At the HSE06+D3(BJ) level, VTi2Se6 (space group C2/m) shows a volume of 20.5 Å³/atom. According to HSE, the SnAg2BeTe4 (100) surface (space group I-42m) (slab thickness = 9.1 Å) has a computed band gap of 0.99 eV. At the r2SCAN+SOC level, Nb (space group Fd-3m) shows a density of states within about 0.2 eV of the Fermi level of 0.964 states/eV per atom. At the DFT-LDA level, the neutral cadmium vacancy (site 7 of 7) in ordered Cd0.875Hg0.125S0.875Se0.125 (space group R3m) (48-atom supercell) (remark: doubtful) shows a net spin moment of the cell of 0.455 μB and a largest spin moment on one atom of 0.142 μB.